Computed values

Crystal & Symmetry & Method & Remark & Calculated bandgap [eV] \\
\hline
HfFeZn4 & F-43m & PBEsol+DMFT & - & 0.5 \\
AlCl3 & R-3 & HSE06 & - & 6.8 \\
GdGaO3 & Pm-3m & TPSSh & - & 3.5 \\
Nb2Ru3Sn2 & R3m & BEEF-vdW & doubtful: the gap is so narrow that the bands may be crossed or inverted & 0.1 \\
TaTiW2 & P42/mmc & HSE06 & - & 0.0 \\
Cu4P3Te4 & P-1 & M08-SO & - & 3.2 \\
Ga4AlBAs6 & P3m1 & r²SCAN & - & 0.2 \\
Nb6PdGa & P3 & r²SCAN & - & 0.0 \\